Computed values

harmonic transition-state theory on r2SCAN+rVV10//rev-vdW-DF2 run on the reaction Zn(C2H5)2* → Zn(C2H5)* + C2H5* on Mo(110) precovered with 3.6 C2H5 per nm², 1.12 nm² cell (remark: the same calculation in rev-vdW-DF2 missed its lab check on clean surfaces' barriers; the layer rearranges into a higher form than its reference, and a lower one may exist; an adsorbed state may be short-lived; may be too fast, as any rise to the separated fragments isn't counted) finished: base-10 logarithm of the forward reaction rate constant in s⁻¹ at 200 °C = 12.1, base-10 logarithm of the forward reaction rate constant in s⁻¹ at 300 °C = 12.3, base-10 logarithm of the forward reaction rate constant in s⁻¹ at 400 °C = 12.5
r2SCAN+rVV10 run on silicon (100) surface in the 2×1 reconstruction with one hydrogen atom bonded to each dimer atom, C atom (in C4H10O2Sb; bonded to 2 H, O and C; one of 2 alike) of the adsorbed product of the step Si-H* + Sb(OEt)3 → Si-Sb(OEt)2* + EtOH, adsorbed at a surface density of 0.85 × 10¹⁴ per cm² (remark: the product may have lower forms) finished: carbon–hydrogen bond length = 1.10 Å, carbon–oxygen bond length = 1.42 Å, C-C bond distance = 1.51 Å, height above the topmost non-hydrogen atom of the adsorbate-free surface = 3.2 Å
PBEsol at r2SCAN's lattice run on HfO2 in Pca21, C on O's site next to C on O's site, charge 0, at a 4-fold site of O, C1 symmetry, local vibrational mode: the highest of 2, mainly a stretch of C-C (remark: its lab check passed, but had no case like this) finished: harmonic vibrational frequency = 1355 cm-1
HSE06 ΔSCF run on Al2O3 on GaN(0001), Ga atom (bonded to 4 N at 1.90 to 1.96 Å; 4.0 Å from the defect's centre; 3.5 Å into the GaN from the interface at the Ga face (0001) of GaN) at interstitial H (charge -1; 0.1 Å into the amorphous Al2O3 from the interface at the Ga face (0001) of GaN) in a stack (remark: atoms' shifts narrowly missed their lab check; one small model of the interface; the glass has partly ordered) finished: Ga 2p XPS chemical shift relative to the average binding energy inside defect-free GaN = -0.54 eV
rev-vdW-DF2 run on atomic F on the Si-terminated C49-TiSi2(021) surface, axes a < c < b, 1.2 F atoms/nm², most stable site (remark: the real surface would probably be partly covered by its own adatoms) finished: lowest of three vibrational eigenfrequencies with only the F atom free to move = 154 cm-1, intermediate frequency among the three frozen-host vibrational modes of the fluorine atom = 165 cm-1, F vibrational frequency (highest of three modes, frozen lattice) = 483 cm-1
ωB97M-V/C-PCM//B3LYP-D4 run on hydrolytic Si–N scission mediated by aqueous H₃PO₄ in a Si(NH₂)₃-NH₂ cluster representing silicon nitride, 3 extra explicit H2O, [etchant] = 1 M, associative pathway (remark: this method missed its lab check; ωB97M-V's Si-N barriers are far below those from measured etch rates) finished: Gibbs energy of activation at 25 °C taken as the largest increase from the reactants or any preceding minimum = 42.8 kJ/mol, base-10 logarithm of the per-bond Eyring rate in s⁻¹ at 25 °C and an etchant concentration of 1 mol L⁻¹ = 5.3
HSE06-D3(BJ)//r2SCAN+rVV10 run on amorphous SiO₂ surface with 1.4 free OH/nm², etch step (*O)2SiF2 + HF(g) + HF(g) → (*O)SiF3 + *OH + HF(g) (HF breaking the Si-O back bond, with a second HF as the proton's relay; once the site has reacted with 1 HF), central Si with r(Si–F) = 1.58, 1.58 Å and r(Si–O) = 1.59, 1.61 Å before reaction, scissile bond 1.59 Å, A_cell = 1.45 nm² (remark: not checked against measurements; one patch of a glass that a learned potential made; one site of one small amorphous model; the surface is metastable, as it has a lower form) finished: simultaneous adsorption energy of both reactant molecules (below zero when bound) = -0.92 eV
optB88-vdW//rev-vdW-DF2 run on adlayer of atomic Cu on Al/Cu-terminated θ-CuAl2(101), periodic surface cell of 1.41 square nanometres (remark: not checked against measurements; the surface itself rearranges; at best metastable in rev-vdW-DF2; lies above a mixture of thinner and denser layers in rev-vdW-DF2; may be far too high, as forms that rebuild the surface were set aside) finished: average formation energy per adsorbate at a coverage of 14.9 nm⁻², relative to bulk Cu = 0.17 eV, average formation energy per adsorbate at a coverage of 21.3 nm⁻², relative to bulk Cu = 0.10 eV
PBE0-D3(BJ)//ωB97X-D3(BJ) run on gas-phase dissociative electron attachment e⁻ + W(CO)5(PMe3) → W(CO)4(PMe3)⁻ + CO (remark: not checked against measurements) finished: minimum energy thermochemically required for the reaction at 0 K = 0.47 eV
rev-vdW-DF2 run on reaction Rh(EtCp)(cod)* → Rh(EtCp)* + cod* on Rh(111) precovered with 7.6 O per nm², 1.57 nm² cell, cod: 1,5-cyclooctadiene (remark: this method missed its lab check on clean surfaces' barriers; includes a transfer of charge that depends on the cell, and is probably overstated; the layer has a lower arrangement that the search missed; the search may have missed a lower arrangement of the layer; the path may rise further; only an estimate, as no saddle converged) finished: forward activation barrier from the adsorbed reactant = 1.36 eV
DFT-r2SCAN run on amorphous indium gallium oxide with an atomic In:Ga ratio of 2:1, In atom (bonded to 5 O and 1 H; to 5 O without the defect; 1.88 Å from the defect) at an O vacancy holding two H (charge 0; as two H on metals; the missing O was bonded to 1 In and 2 Ga; nearest metals Ga at 2.0 Å, Ga at 2.1 Å, In at 2.4 Å, In at 2.9 Å and Ga at 3.6 Å) (remark: such values missed their lab check, which had only other elements; a learned potential made the glass; the sign means little, as η is near 1) finished: ¹¹⁵In NQCC (C_Q) = 195 MHz, asymmetry parameter η of the electric field gradient tensor = 0.94
r2SCAN on r2SCAN+rVV10 geometries run on β-Si₃N₄(0001) slab terminated by 6.0 NH₂ and 6.0 NH per square nanometer of surface, Si atom (in a molecule with no bond to the surface; bonded to 3 O and C) of intact adsorbed (3-aminopropyl)triethoxysilane, adsorbed at a surface density of 0.67 × 10¹⁴ per cm² finished: ground-state partial charge on Si from Bader analysis = 3.09 e, q_Bader(Si) with the core hole (hole charge included) = 2.94 e, gain in QTAIM electron population of the adsorbate due to the core hole (exaggerates the charge transfer) = 0.06
DD-PBE0 on HSE06 geometries run on hexagonal lanthanum(III) oxide, complex of a Si-for-La substitution and the O vacancy, charge 0, spin 1/2, on the O site with 4 La at a mean 2.39 Å, about Cs symmetry, nucleus: Si with 3 O at 1.71 to 1.74 Å, part of the defect, 3.96 Å from the atom with the most spin (remark: this charge is never the stable one; the isotropic part lacks core polarization) finished: isotropic ²⁹Si hyperfine parameter A_iso = -47.6 MHz, anisotropic ²⁹Si hyperfine constant b (A∥ = a + 2b) = -2.18 MHz
ωB97X-D3(BJ) run on metathesis reaction WH₃F₃ + AlH₃ → WH₄F₂ + AlH₂F in the gas phase finished: molar reaction entropy ΔrS at T = 298 K and p = 1 bar = 5.7 J/(mol K), change in zero-point energy on reaction = 9.8 kJ/mol
r2SCAN+rVV10 run on hydroxylated α-Al₂O₃(0001) slab carrying 15.3 bridging OH groups per square nanometre, reaction O-H* + InCp → O-In* + CpH (first ligand exchange), computational cell spanning 1.37 nm^2 finished: E_HOMO (slab, vs. vacuum, before reaction) = -5.57 eV, E_LUMO of the slab vs. vacuum (before the step) = -0.60 eV, transition-state shift in the cell's outward dipole with respect to the surface before the reaction step = -0.54 e Å, Hirshfeld net atomic charge of the reacting hydrogen in the activated complex = 0.06 e
r2SCAN+rVV10 run on amorphous InGaZnO4, reaction In-O + H2S → In-SH + H-O of one molecule with one In-O bond, at one 2.09 Å bond picked for a low transition state, with the attacked In bonded to 5 O, and the leaving O to 1 Zn and 2 In at angles of 93° and 132° to the bond, with the molecule beside it, before it reacts (remark: a learned potential made the glass; other bonds change too) finished: Bader charge on In at the site of attack = 1.88 e, Bader charge of the leaving oxygen = -1.24 e, AIM charge on the sulfur atom from the reactant molecule = 0.05 e, Bader charge on the transferred H atom = -0.02 e
optB88-vdW//rev-vdW-DF2 run on bond scission step SiH₂I₂* → SiHI₂* + H* on the Ni/Si-terminated (111) facet of NiSi at an initial coverage of 6.9 Cl* per nm², periodic surface cell of 1.16 square nanometres (remark: the same calculation in rev-vdW-DF2 missed its lab check on clean surfaces' barriers; the layer rearranges into a higher form than its reference, and a lower one may exist) finished: Ea,rev (from separately adsorbed products) = 0.53 eV
DFT-r2SCAN run on O vacancy with added H and OH near the interface of SiO2 on the polar faces of 4H-SiC, a-SiO₂, 0.7 Å from interface 2 with the C-terminated (0001̄) face of 4H-SiC (remark: one site in one model; its depth differs with its charge; this method missed its lab check) finished: carbon-hydrogen bond length, charge state 0 = 1.098 Å, harmonic C-H stretch frequency at charge 0 = 3025 cm-1, anharmonic C-H stretch vibration wavenumber, q = 0 = 2909 cm-1, harmonic C–²H stretching frequency, charge state 0 = 2221 cm-1, anharmonic stretch wavenumber of the C-D bond, charge 0 = 2158 cm-1
DD-r2SCAN + one-dimensional multiphonon theory with HSE06 coupling run on wurtzite AlN in P63mc, Si on Al's site next to a vacancy of N, net spin 1 μB at charge -1 and 0 μB at charge -2, in a metastable form at charge -1 (remark: one charge is never the lowest (negative U); such values missed their lab check badly, and real capture can be far faster) finished: direct multiphonon electron capture cross-section at 300 K, charge state -1 = 3.7e-19 cm²
DFT-r2SCAN run on amorphous indium gallium oxide with an atomic In:Ga ratio of 1:1, Ga atom (bonded to 4 O; 3.48 Å from the defect) at an O vacancy (charge +2; the missing O was bonded to 3 Ga; nearest metals Ga at 2.2 Å, Ga at 2.2 Å, Ga at 2.8 Å, Ga at 2.9 Å and Ga at 3.5 Å) (remark: such values missed their lab check; a learned potential made the glass) finished: ⁷¹Ga quadrupolar coupling constant C_Q = -13.4 MHz, asymmetry parameter η of the electric field gradient tensor = 0.47
rev-vdW-DF2 run on adsorbate-free Ir(111) surface, ordered monolayer of the sulfonic acid C6H6O3S (R-SO3H → RSO3* + ½ H2, R = phenyl) (remark: not checked against measurements; a thicker slab probably binds a little more strongly; a small difference, which magnifies errors) finished: grafting energy per additional molecule between grafting densities of 3.93 and 4.49 nm⁻² (negative = favourable) = -1.1 eV, grafting energy per additional molecule between grafting densities of 4.49 and 5.24 nm⁻² (negative = favourable) = -1.5 eV
r2SCAN ΔSCF on r2SCAN+rVV10 geometries run on fluorinated wurtzite ZnO(10-10), with 11.9 F per nm², Cl atom (bonded to Hf; Cl-Hf 2.41 Å) of intact adsorbed HfCl4, coverage 0.75 per nm² (remark: not checked against measurements; the surface is metastable, as it has a lower form; at best metastable, as a reacted form is lower; a bond of the surface opens) finished: Cl 2p3/2 BE shift (reference: Cl attached to Hf in HfCl₄ vapor) = -0.50 eV, Cl 2p3/2 BE shift, initial-state part (reference: Cl bonded to Hf in gas-phase HfCl₄) = 0.72 eV, core-hole screening part of the Cl 2p3/2 CLS relative to Cl bonded to Hf in an isolated HfCl₄ molecule = -1.22 eV
DFT-r2SCAN run on amorphous phase of In-Ga-Zn-O with 2:1:1 cation stoichiometry, O atom (bonded to 1 In and 2 Ga; 3.41 Å from the defect) at interstitial H (charge -1; as a hydroxyl; nearest metals In at 2.4 Å, Ga at 2.5 Å, In at 2.8 Å, In at 2.8 Å and In at 3.2 Å) (remark: not checked against measurements; a learned potential made the glass; it may ionize in a larger cell; metals trap two of the electrons, and in HSE06 such forms are almost never as stable as charge +1; includes a lasting rearrangement of the glass; without the cell's charged background, about 0.2 eV higher per unit of positive charge; with the core hole its sign may differ) finished: O 1s binding energy shift in the initial-state approximation, relative to the O mean in the pristine film = -0.33 eV, O 1s binding energy shift in the initial-state approximation, relative to the same atom without the defect = -0.01 eV
rev-vdW-DF2//r2SCAN+rVV10 run on clean bixbyite Y₂O₃(111), ligand transfer O* + CCl4 → O-CCl3* + Cl*, which hands Cl to a top Y atom (originally bonded to 5 O), in-plane supercell area: 1.94 nm2 (remark: not checked against measurements; a lower path may exist; the ligand ends on another atom) finished: Ea from the adsorbed state = 0.46 eV, ETS relative to the separated reactants = -0.40 eV, reverse activation energy = 3.44 eV, maximum energy climb along the reaction path, from any state to a later one = 0.46 eV